At the BLYP level, HfZr₂TaN₄ [No. 99] (on the lattice of HfZr2VN4) shows an electronic density of states near the Fermi level (within about 0.2 eV) of 0.341 states/eV per atom.
At the MS2 level, LaNi₂Ge₂ [No. 139] shows an electronic density of states near the Fermi level (within about 0.2 eV) of 0.750 states/eV per atom.
At the DFT-r2SCAN level, Co2PdPtCu4 [P4mm] (+1.5% biaxial strain in the (001) plane) shows an electronic density of states near the Fermi level (within about 0.2 eV) of 0.602 states/eV per atom, a spin polarization around the Fermi energy of -49.23 % and a largest single-site spin moment (m_max) of 2.037 Bohr magnetons.
According to BLYP, CSi2 [P3m1] has an electronic density of states near the Fermi level (within about 0.2 eV) of 0.142 states/eV per atom.
According to DFT-PBE, PdCd [P-6m2] (on the lattice of AgCd) has an electronic density of states near the Fermi level (within about 0.2 eV) of 0.485 states/eV per atom, a ⟨v_F⟩ of 7.013 10⁵ m/s, a shear modulus (VRH average) of 20.86 GPa, a VRH Young's modulus of 55.93 GPa, a second-order elastic constant C11 of 79.59 GPa and a second-order elastic constant C12 of 42.59 GPa.
At the WC level, NiCuAl₂ [No. 10] (+1% biaxial strain in the (001) plane) shows an electronic density of states near the Fermi level (within about 0.2 eV) of 0.369 states/eV per atom and a ⟨v_F⟩ of 6.602 10⁵ m/s.
At the DFT (LDA) level, a nanosheet of VWTe₄ shows an electronic density of states near the Fermi level (within about 0.2 eV) of 0.766 states/eV per atom and a largest single-site spin moment (m_max) of 0.000 Bohr magnetons.
According to DFT-PBE, PbSi2C2Sn [P3m1] has an electronic density of states near the Fermi level (within about 0.2 eV) of 0.287 states/eV per atom.
At the DFT-PBEsol level, D022 VNi₃ (at 4 GPa) shows an electronic density of states near the Fermi level (within about 0.2 eV) of 0.674 states/eV per atom and a ⟨v_F⟩ of 2.685 10⁵ m/s.
According to DFT-PBEsol, VMoN₂ [No. 123] has an electronic density of states near the Fermi level (within about 0.2 eV) of 0.816 states/eV per atom, a ⟨v_F⟩ of 3.925 10⁵ m/s and a spin polarization around the Fermi energy of 8.37 %.
According to rev-vdW-DF2, AlBCSe [No. 156] has an electronic density of states near the Fermi level (within about 0.2 eV) of 0.251 states/eV per atom and a ⟨v_F⟩ of 9.511 10⁵ m/s.
According to DFT-PBEsol, WReTe₄ [No. 187] has an electronic density of states near the Fermi level (within about 0.2 eV) of 0.592 states/eV per atom and a largest single-site spin moment (m_max) of 0.000 Bohr magnetons.
At the DFT-PBEsol level, Cr₃AlB₄ [No. 47] (+3% uniaxial strain along [010]) shows an electronic density of states near the Fermi level (within about 0.2 eV) of 0.493 states/eV per atom, a strain energy of 11.55 meV per atom and a uniaxial normal stress (compression negative) of 14.33 GPa.
According to DFT-PBEsol, PdAuAg6 [P4/mmm] (-1.6% biaxial strain in the (001) plane) has an electronic density of states near the Fermi level (within about 0.2 eV) of 0.214 states/eV per atom, a strain energy of 3.227 meV per atom and a ⟨σ_∥⟩ (tension positive) of -1.908 GPa.
At the DFT-r2SCAN level, AlPAs₂ [No. 164] (on the lattice of AlBAs2) shows an electronic density of states near the Fermi level (within about 0.2 eV) of 0.373 states/eV per atom.
According to WC, NiAs-type MoN [P63/mmc] (+1.5% biaxial strain in the (0001) plane) has an electronic density of states near the Fermi level (within about 0.2 eV) of 0.463 states/eV per atom and a ⟨v_F⟩ of 6.883 10⁵ m/s.
According to DFT-r2SCAN, Ta2Ga3 [P4/m] has an electronic density of states near the Fermi level (within about 0.2 eV) of 0.449 states/eV per atom.
At the DFT-PBE level, NiCu2Zn [P4/mmm] (at 6 GPa) shows an electronic density of states near the Fermi level (within about 0.2 eV) of 0.270 states/eV per atom and a ⟨v_F⟩ of 6.486 10⁵ m/s.
At the revPBE level, Nb4IrCu3 [P4/mmm] (on the lattice of Zr4IrCu3) shows an electronic density of states near the Fermi level (within about 0.2 eV) of 1.169 states/eV per atom.
According to DFT-r2SCAN, TaNb₄N₅ [No. 38] (+1.6% biaxial strain in the (001) plane) has an electronic density of states near the Fermi level (within about 0.2 eV) of 0.055 states/eV per atom, a strain energy of 12.53 meV per atom and a ⟨σ_∥⟩ (tension positive) of 11.47 GPa.
At the DFT-PBEsol level, ZnGeNAs [No. 156] (at 2.5 GPa) shows an electronic density of states near the Fermi level (within about 0.2 eV) of 0.502 states/eV per atom.
According to DFT (LDA), LaZnSbS [No. 129] has an electronic density of states near the Fermi level (within about 0.2 eV) of 0.137 states/eV per atom.
At the revPBE level, Ba₂RuNbO₆ [No. 225] shows an electronic density of states near the Fermi level (within about 0.2 eV) of 0.349 states/eV per atom, a spin polarization around the Fermi energy of -87.86 % and a largest single-site spin moment (m_max) of 0.738 Bohr magnetons.
According to DFT-PBE, Co₃Al₄ [No. 12] has an electronic density of states near the Fermi level (within about 0.2 eV) of 0.953 states/eV per atom.
At the rSCAN level, Ta₂Se₅ [No. 65] shows an electronic density of states near the Fermi level (within about 0.2 eV) of 0.575 states/eV per atom.
At the DFT-PBEsol level, Pb₅SiC₂ [No. 156] shows an electronic density of states near the Fermi level (within about 0.2 eV) of 0.465 states/eV per atom.
According to DFT (LDA), PbSiGe₂ [No. 115] has an electronic density of states near the Fermi level (within about 0.2 eV) of 0.085 states/eV per atom.
At the DFT (LDA) level, CuO [No. 64] (remark: doubtful) shows an electronic density of states near the Fermi level (within about 0.2 eV) of 0.891 states/eV per atom.
According to DFT-PBE, Fe₅CoNi₄ [No. 12] (+2.25% shear strain between [010] and [001]) has an electronic density of states near the Fermi level (within about 0.2 eV) of 0.788 states/eV per atom, a spin polarization around the Fermi energy of -54.84 %, a largest single-site spin moment (m_max) of 2.636 Bohr magnetons, a strain energy of 2.276 meV per atom and a tangential stress of 2.860 GPa.
Experimentally, CrVO4 (CrVO4 type, Cmcm) has an ordered moment of 2.1 μB (for Cr, neutron diffraction). At the RPBE level, CrVO4 [Cmmm] shows an electronic density of states near the Fermi level (within about 0.2 eV) of 0.366 states/eV per atom, a spin polarization around the Fermi energy of 99.92 % and a largest single-site spin moment (m_max) of 2.299 Bohr magnetons.
According to DFT-PBE, C15 ScAl₂ has an electronic density of states near the Fermi level (within about 0.2 eV) of 0.614 states/eV per atom.
At the LAK level, Au₄SnSb [No. 146] (at 8 GPa) shows an electronic density of states near the Fermi level (within about 0.2 eV) of 0.332 states/eV per atom.